First-principles data

We ran HSE06 + transition-state theory with a kT/h prefactor on a first-layer C_Si antisite with one dangling bond and three C nearest neighbors close to the SiO2 interface on the polar surfaces of 4H-SiC (model 4) (0.9 Å into the 4H-SiC from interface 1, the Si face, (0001), of 4H-SiC against SiO2, total charge +1, reaction: C-H + H in a bond of the channel → bare C + H2) (remark: one path at one site in one model; the bonds that change differ from those named; the reactants have a lower arrangement; this method missed its lab check) and found that its log10 of the zero-point-corrected forward rate per second (at 125 °C) is -7.5 and its log10 of the zero-point-corrected forward rate per second (at 400 °C) is 1.1.
When gaseous PF2Cl (name: chlorodifluorophosphine) is calculated with binary-encounter-Bethe (BEB) theory on Hartree-Fock orbitals with an ωB97M-V threshold (remark: not checked against measurements), the total electron-impact ionization cross section at 12 eV is 0.0638 Å², the total electron-impact ionization cross section at 15 eV is 0.560 Å², the total electron-impact ionization cross section at 20 eV is 1.76 Å², the total electron-impact ionization cross section at 30 eV is 4.07 Å², the total electron-impact ionization cross section at 50 eV is 6.34 Å² and the total electron-impact ionization cross section at 70 eV is 7.08 Å².
When an N atom (bonded to 2 Si at 1.62 to 1.65 Å with an angle of 140°; 3.2 Å from the defect's centre; 2.5 Å into the amorphous Si3N4 from the interface) at a Si dangling bond (backed by two N and one O) (charge -1; 0.2 Å into the amorphous Si3N4 from the interface) in a stack of SiO2 on Si3N4 is calculated with HSE06 ΔSCF (remark: atoms' shifts narrowly missed their lab check; one small model of the interface), the core-level N 1s binding-energy shift (relative to the same atom without the defect) is -2.55 eV.
When F_C in B4C (boron carbide) [Cm, No. 8] (site 2a, first coordination shell 4 × B, average site–B distance 1.56 Å) is calculated with r2SCAN with HSE06 band edges (remark: the host's gap may be too narrow), the transition level above valence band (+1/-1) is 1.83 eV and the transition level below conduction band (+1/-1) is 1.97 eV.